When hexagonal Nb2W3C2N3 (P-6m2, hexagonal) ((0001) plane strained biaxially by -1%) is calculated with DFT-r2SCAN, the volume is 10 Å³/atom.
When rhombohedral PbSi9 (R3m, rhombohedral) (P = 6 GPa) is calculated with DFT-PBE, the lattice constant a is 3.859 Å, the lattice constant c is 47.98 Å, the density is 3.702 g/cm³, the mean distance to the nearest neighbour is 2.342 Å, the shortest distance from Si to its first shell of neighbours is 2.297 Å and the longest distance from Si to its first shell of neighbours is 2.609 Å.
When tetragonal Ba2ZrSnO6 (P4/mmm, tetragonal) is calculated with DFT-PBEsol, the mean electron mass is 0.39 m_e.
When V2O5 (P-1) is calculated with DFT-PBEsol, the computed band gap is 1.8 eV. Experiment gives V2O5 (Pmmn) a band gap of 2.2 eV (indirect).
When orthorhombic WO2Br2 (tungsten dioxydibromide) (Pmma, orthorhombic) (-1% [100] uniaxial strain) is calculated with rev-vdW-DF2, the longest distance from O to its first shell of neighbours is 1.885 Å and the mean transverse strain is 0.230 %.
We ran DFT-PBE on In4BP5 (Cm) (+2% biaxial strain in the (001) plane) and found that its volume is 23 Å³/atom.
We ran AM05 on zinc-blende aluminum phosphide and found that its shear modulus (Hill average) is 46.03 GPa, its Young's modulus (Hill average) is 116.9 GPa, its elastic constant C11 is 126.2 GPa, its elastic constant C12 is 63.84 GPa and its elastic constant C44 is 59.74 GPa.
We ran DFT-PBEsol on hexagonal ScAuGa (P6_3mc, hexagonal) ((0001) plane strained biaxially by -1.6%) and found that its computed band gap is 0.0 eV.
We ran HSE06+D3(BJ)-ATM on trigonal CdZn3S2Se2 (P3m1, trigonal) (P = 2 GPa) and found that its computed band gap is 1.8 eV.
When Si5GeN8 (Cc) (+6.75% shear strain between [001] and [010]) is calculated with GFN1-xTB (tight binding), the mean electron mass is 1.15 m_e.
We ran DFT-PBE on FePt2In (P4/mmm) and found that its largest spin moment on one atom is 2.970 μB.
When orthorhombic TaNb2CN2 (Immm, orthorhombic) (uniaxial strain ∥ [010]: +1.5%, transverse dimensions constant) is calculated with DFT-PBE, the density of states within about 0.2 eV of the Fermi level is 0.438 states/eV per atom.